Calculated properties

r²SCAN+DMFT at 600 K, paramagnetic gives VZrO3 (R3c, no. 161) (double counting: following, bands: r2scan, kelvin: 600) a maximum single-axis long-lived local moment of the paramagnetic phase from DMFT of 2.87 μB.

r²SCAN predicts that Ag2CsF5 (C2/c, no. 15) has a largest altermagnetic splitting between spin-up and spin-down bands of 0.24 eV, an average altermagnetic (AM) splitting of opposite-spin bands of 0.040 eV and an energy gain of the most stable altermagnetic configuration over the lowest non-altermagnetic one of 4.8 meV per magnetic atom.

r²SCAN+U+rVV10 predicts that Sc2MnBaS5 (P21/m, no. 11) has a calculated band gap of 1.50 eV.

r²SCAN gives SrZnSn5 (C2/m) a calculated band gap of 0.00 eV.

r²SCAN predicts that WBaF8 (Cmcm, no. 63) has an atomic volume of 13.8 Å3/atom.

r²SCAN predicts that BaGa4O7 (P-31c) has an E_form of -2.32 eV atom⁻¹.

HSE06, with r²SCAN's spin-orbit correction predicts that LiAlGe2As4 (I-4) (light: sun, lifetime: 1, gap: HSE06, bands: semilocal) has a calculated absorber band gap in the cell of 1.24 eV.

r²SCAN predicts that Li7Nb2O8 (P-1) has an E_form of -2.46 eV atom⁻¹.

a learned potential, on a structure that the potential relaxed and DFT didn't gives Co2Mo3Nb5Zr12Sc6 (P-6m2, no. 187) a MLIP-relaxed volume (no DFT relaxation) of 20.51 Å3/atom, a MLFF formation energy E_form of the MLFF-optimised structure without DFT re-optimisation of -0.049 eV atom⁻¹ and a ΔE_MLIP vs. competing phases (MLIP-relaxed, not DFT-relaxed) of 48 meV atom⁻¹.

r²SCAN+U+rVV10 predicts that TiPbO2 (Pca21, no. 29) has a magnetization M of 0.00 Bohr magnetons per atom.

r²SCAN predicts that CaGeO4 (P1, no. 1) has an E_form of -2.05 eV atom⁻¹.

r²SCAN gives the (101) surface of TeO2F2 (I41md) (remark: may be polar) a surface energy γ of 0.81 J m-2.